Simulation summary

Formula	Case	Method	Remark	Result
NH2/NH-terminated β-Si3N4(0001) (6.0 and 6.0 nm⁻², respectively)	reaction N-H* + SnMe4 → N-SnMe3* + CH4 (first ligand exchange), simulation cell of area 1.50 nm²	transition-state theory on r2SCAN+rVV10	this method missed its lab check on barriers	log10 of the first-order rate constant in s⁻¹ for barrier crossing from the adsorbed state at 100 °C -11.9; log10 of the first-order rate constant in s⁻¹ for barrier crossing from the adsorbed state at 200 °C -7.0; log10 of the first-order rate constant in s⁻¹ for barrier crossing from the adsorbed state at 300 °C -3.8; log10 of the first-order rate constant in s⁻¹ for barrier crossing from the adsorbed state at 400 °C -1.6
SiO2 (amorphous, free surface OH: 1.4 nm⁻²)	etch step (*O)Si(OH)3 + H2O(g) + H2O(g) → *OH + H2O(g) + Si(OH)4(g) (H2O breaking the last Si-O back bond, with a second H2O as the proton's relay; once the site has reacted with 2 H2O), at the Si atom initially coordinated to four O atoms at 1.62, 1.62, 1.63 and 1.64 Å, breaking the 1.64 Å bond, 1.45 nm² supercell	transition-state theory on rev-vdW-DF2//r2SCAN+rVV10	r2SCAN+rVV10 missed its lab check on barriers; a higher saddle may lie on the way; one patch of a glass that a learned potential made; one site of one small amorphous model; the products lie above the transition state; the surface is metastable, as it has a lower form	base-10 logarithm of the first-order rate constant in s⁻¹ for reaction of the adsorbed reactant at 25 °C -4.8; base-10 logarithm of the first-order rate constant in s⁻¹ for reaction of the adsorbed reactant at 250 °C 2.3; base-10 logarithm of the first-order rate constant in s⁻¹ for reaction of the adsorbed reactant at 600 °C 6.0
bare monoclinic ZrO2(-111) slab	etch step Br2(g) → Br (on 1 O) + Br (on 1 Zr) (Br2 breaking its Br-Br bond), in-plane cell area of 1.33 nm²	transition-state theory on r2SCAN+rVV10	not checked against measurements; a lower path may exist	base-10 logarithm of the first-order rate constant in s⁻¹ for reaction of the adsorbed reactant at 25 °C 7.4; base-10 logarithm of the first-order rate constant in s⁻¹ for reaction of the adsorbed reactant at 250 °C 9.5; base-10 logarithm of the first-order rate constant in s⁻¹ for reaction of the adsorbed reactant at 600 °C 10.6
Ge(001)-(2×1) with all other surface sites capped by Cl	reaction I* + H* → HI(g) (recombinative desorption) at the two atoms of one dimer (Ge-I and Sn-H), surface supercell of 2.56 nm²	transition-state theory on rev-vdW-DF2//r2SCAN+rVV10	r2SCAN+rVV10 missed its lab check on barriers; the products lie above the transition state	decadic logarithm of the kinetic constant for passing over the barrier, k in s⁻¹, at 300 °C 5.7; decadic logarithm of the kinetic constant for passing over the barrier, k in s⁻¹, at 400 °C 6.8; decadic logarithm of the kinetic constant for passing over the barrier, k in s⁻¹, at 500 °C 7.6
bare Ti-terminated TiN(111)	etch step CF4(g) → CF3 (on 3 Ti) + F (on 3 Ti) (CF4 breaking its C-F bond), cell area 0.93 nm²	transition-state theory on rev-vdW-DF2//r2SCAN+rVV10	not checked against measurements; its electronic state is in doubt; r2SCAN+rVV10's magnetism here may be an artefact	log10 of the first-order rate constant in s⁻¹ for reaction of the adsorbed reactant at 25 °C 4.6
Al(111) clean surface	reaction WCl5 → WCl4* + Cl* (dissociative adsorption), surface supercell of 1.10 nm²	transition-state theory on rev-vdW-DF2//r2SCAN+rVV10	r2SCAN+rVV10 missed its lab check on barriers	log₁₀ of the first-order rate constant for reaction from the adsorbed state, in s⁻¹, at 100 °C 10.3; log₁₀ of the first-order rate constant for reaction from the adsorbed state, in s⁻¹, at 200 °C 10.9; log₁₀ of the first-order rate constant for reaction from the adsorbed state, in s⁻¹, at 300 °C 11.3; log₁₀ of the first-order rate constant for reaction from the adsorbed state, in s⁻¹, at 400 °C 11.5
hydroxylated α-Al2O3(0001), with 15.3 bridging OH per nm²	reaction O-GaMe2* + H2O → O-GaMe(OH)* + CH4 (co-reactant's ligand exchange; following O-H* + GaMe3 → O-GaMe2* + CH4; the grafted Ga is bonded to one O and one OH of the surface), 1.37 nm² cell	transition-state theory on HSE06-D3(BJ)//r2SCAN+rVV10	r2SCAN+rVV10 missed its lab check on barriers	log10 of the first-order rate constant in s⁻¹ for barrier crossing from the adsorbed state at 300 °C 3.7; log10 of the first-order rate constant in s⁻¹ for barrier crossing from the adsorbed state at 400 °C 5.2
Mg-substituted bare GaN(10-10) (single Mg, nearest same-type top-layer site not bonded to the reaction site)	reaction NH3(g) → NH2* + H* (dissociative adsorption; NH2 goes to the Ga atom and H to the N atom) at two bonded surface atoms (bare Ga and bare N), surface supercell of 1.32 nm²	transition-state theory on rev-vdW-DF2//r2SCAN+rVV10	r2SCAN+rVV10 missed its lab check on barriers; the adsorbed state is at another site	log₁₀ of the first-order rate constant for reaction from the adsorbed state, in s⁻¹, at 700 °C 9.2; log₁₀ of the first-order rate constant for reaction from the adsorbed state, in s⁻¹, at 900 °C 9.9; log₁₀ of the first-order rate constant for reaction from the adsorbed state, in s⁻¹, at 1100 °C 10.4